First-principles data

W2MoN3 (tungsten molybdenum nitride) (P-6m2), (11-20) facet, 8.5 Å film / SevenNet-l3i5 (machine-learned potential) / surface energy γ: 1.69 J/m^2
Nb, (110) film, about 9 Å thick, with Au for the outermost Nb / PBE / density of states N(E) averaged over approximately E_F ± 0.2 eV: 0.914 states/eV per atom
FeB-type titanium monosilicide, (010) facet, 7.3 Å film / LDA / workfunction: 4.20 eV
ordered InSe0.5S0.5 (P3m1), 2D form, 4 layers / r²SCAN+D3(BJ) / calculated band gap E_g: 1.21 eV
IrO2 (P42/mnm), P substituting for O, 1 in 16 / PBEsol / substitutional energy: 2.41 eV
SnGeSb4Te8 (Cm) / PBE+D3(BJ) / avg. interlayer spacing: 13.64 Å
ordered Zr0.5Ti0.5O2 (C2/m) / SevenNet-l3i5 (machine-learned potential) / formation energy per atom: -3.18 eV per atom [lab value: ZrTiO4 (Pbcn): formation enthalpy = -2024.1 kJ/mol, or -3.4964 eV/atom (298 K)]
Sn4S7Se (Cm), sheet, 1 layer / PBE+D3 / calculated smallest valence-to-conduction band gap at the same k-point: 1.147 eV
K2RhF6 (potassium hexafluororhodate(IV)) (P-3m1), H_{i}^{×} center, 27-atom cell / vdW-DF-C09 / density of states N(E) averaged over approximately E_F ± 0.4 eV: 0.570 states/eV per atom / spin polarization around the Fermi energy: -38.59 % / net spin magnetisation per cell: 2 Bohr magnetons / maximum spin magnetic moment on a single atom: 0.547 Bohr magnetons
Co-Ni-Al compound CoNiAl2 (P21) / r2SCAN / density of states N(E) averaged over approximately E_F ± 0.2 eV: 0.734 states/eV per atom
HfTiCo2Sb2 (R3m) / PBEsol / formation energy per atom: -0.73 eV per atom
MoReS3Se (Pm) / r²SCAN+D3(BJ) / avg. interlayer spacing: 6.242 Å
BaSrZnTeO6 (F-43m) / PBEsol (remark: doubtful) / static dielectric constant ε_0: 25.0
cristobalite-type boron arsenate (I-4), (100) facet, 4.6 Å film / PBE0@PBE / calculated band gap E_g: 5.41 eV
MoP (molybdenum phosphide) (P63/mmc), S_{P} center, 25% S / PBEsol / density of states N(E) averaged over approximately E_F ± 0.4 eV: 0.437 states/eV per atom
Ag-Al compound AgAl (R-3m), (11-20) facet, 10.4 Å film / PBE / density of states N(E) averaged over approximately E_F ± 0.2 eV: 0.400 states/eV per atom
CSi3 (R3m), (11-20) facet, 10.0 Å film / PBE+D4 (remark: doubtful: it includes the strain energy of another functional's geometry) / surface energy γ: 1.11 J/m^2
RuNbO4 (Cmmm), (100) surface, 6.5 Å film / PBEsol / ⟨d_NN⟩: 1.914 Å / film thickness t from the outermost nuclear positions: 6.009 Å / minimum nearest-neighbour distance: 1.823 Å
Ru-Al compound Ru2Al3, (001) slab, about 7 Å thick, with Cu for the outermost Al / PBEsol / ⟨d_NN⟩: 2.559 Å / z_max − z_min of the atomic positions: 5.435 Å / d_NN between a substituted site and the rest of the film: 2.556 Å
Pb2Sn4Se3Te3 (P2/m) / PBEsol / calculated electronic gap between occupied and empty levels: 0.000 eV
Ta2SeS3 (P3m1) / LDA / V/N: 18.3 Å³/atom
ordered Mg0.5Zn0.5Se (R3m) / MACE-MPA-0 (machine-learned potential) / V/N: 25.5 Å³/atom
breithauptite (nickel antimonide), (10-10) facet, 13.7 Å film / LDA / workfunction: 4.68 eV
ordered Cd0.5Zn0.5Se (R3m), (11-20) facet, 8.1 Å film / revPBE (remark: doubtful: it includes the strain energy of another functional's geometry) / surface energy γ: 0.19 J/m^2